Calculated properties

Formula, Space group, Theory, Theoretical onset above band gap [eV], Onset of direct absorption at 10 per μm [eV], Direct absorption at 589 nm [per μm], Efficiency of an ideal solar cell 0.5 μm thick by direct absorption [%]
monoclinic RhNbO4, C2/m, r2SCAN shifted to the HSE06 gap, 0.12, 2.74, 0.00, 9.0
monoclinic BaCuOsO6, C2, r2SCAN shifted to the HSE06 gap, 0.00, 1.51, 11, 33.6